Calculated properties

At the r²SCAN level, the (100) surface of TaNi4Pb (F-43m) shows a molecular H2S adsorption energy (DFT, r2SCAN) of -0.73 eV. At the r²SCAN level, a tetragonal NiPb(001) slab (P4/nmm, #129) shows a molecular H2S adsorption energy (DFT, r2SCAN) of -0.11 eV. At the r²SCAN level, an orthorhombic MnNiSn(001) slab (Cmcm, #63) shows a molecular H2S adsorption energy (DFT, r2SCAN) of -0.61 eV. At the r²SCAN level, a NiAs-type PtSb(10-10) slab shows a molecular H2S adsorption energy (DFT, r2SCAN) of -0.15 eV. At the r²SCAN level, an orthorhombic Hf7Pd35Te12(010) slab (Cmmm, #65) shows a molecular H2S adsorption energy (DFT, r2SCAN) of -0.10 eV. According to r²SCAN, a tetragonal Mg5Pt6In(001) slab (P4/mmm, #123) has a molecular H2S adsorption energy (DFT, r2SCAN) of -0.14 eV. According to r²SCAN, a rhombohedral Li2Pt3As(0001) slab (R-3m, #166) has a molecular H2S adsorption energy (DFT, r2SCAN) of -0.51 eV. At the r²SCAN level, a tetragonal Mn3Pd6Pb(001) slab (P4/mmm, #123) shows a molecular H2S adsorption energy (DFT, r2SCAN) of -0.53 eV.